DFT results

VLaO3 in Imma, orthorhombic by r²SCAN+U => average Bader charge of La 2.13 e, average Bader charge of V 1.93 e, average Bader charge of O -1.35 e
La(HSO4)3 in P63 by DFT-r2SCAN => average Bader charge of La 2.42 e, average Bader charge of H 0.65 e, average Bader charge of S 4.08 e, average Bader charge of O -1.38 e
VCe2K3S6 in C2/m, monoclinic by r²SCAN+rVV10 => average Bader charge of K 0.80 e, average Bader charge of Ce 1.93 e, average Bader charge of V 1.41 e, average Bader charge of S -1.28 e
AgMg2Ca3 in Cmmm, orthorhombic by DFT-r2SCAN => average Bader charge of Ca 1.24 e, average Bader charge of Mg -0.95 e, average Bader charge of Ag -1.83 e
RhF4 in Fdd2 by DFT-r2SCAN => average Bader charge of Rh 2.02 e, average Bader charge of F -0.50 e
ZrSrTl2Se4 in P2/m, monoclinic by r²SCAN+rVV10 => average Bader charge of Tl 0.57 e, average Bader charge of Sr 1.47 e, average Bader charge of Zr 2.04 e, average Bader charge of Se -1.16 e
Rh6ZrSc5 in Cmmm, orthorhombic by DFT-r2SCAN => average Bader charge of Sc 1.58 e, average Bader charge of Zr 1.63 e, average Bader charge of Rh -1.59 e
PtPd3Mo2 in Pmm2, orthorhombic by DFT-r2SCAN => average Bader charge of Mo 0.93 e, average Bader charge of Pd -0.39 e, average Bader charge of Pt -0.68 e
AuGe5Te4 in Cm, monoclinic by r²SCAN+rVV10 => average Bader charge of Au -0.53 e, average Bader charge of Ge 0.39 e, average Bader charge of Te -0.36 e
Sc6P5Cl in C2/m, monoclinic by DFT-r2SCAN => average Bader charge of Sc 1.68 e, average Bader charge of P -1.83 e, average Bader charge of Cl -0.91 e
Na2SnSiO4(CO3) in P21/m by DFT-r2SCAN => average Bader charge of Na 0.90 e, average Bader charge of Sn 2.61 e, average Bader charge of Si 3.32 e, average Bader charge of C 2.35 e, average Bader charge of O -1.44 e
TaCu2KS4 in Ama2, orthorhombic by DFT-r2SCAN => average Bader charge of K 0.88 e, average Bader charge of Cu 0.47 e, average Bader charge of Ta 1.92 e, average Bader charge of S -0.94 e